Calculated properties

Hf4AgHgN2 in P-6m2, 1 + 1 superlattice by OFR2 -> formation energy from the elements -1.06 eV per atom
Sn3In3Ni4 in #10, 1 + 1 superlattice by LAK (remark: doubtful: it includes the strain energy of another functional's geometry) -> formation energy from the elements 0.00 eV per atom
In2SeS in #10, 1 + 1 superlattice by PBEsol+D3 (remark: doubtful: it relaxed to a cell whose proportions differ from the given one's by over 8%) -> formation energy from the elements -0.57 eV per atom
NiGe2 in #225 by SevenNet-0 (machine-learned potential) -> formation energy from the elements -0.22 eV per atom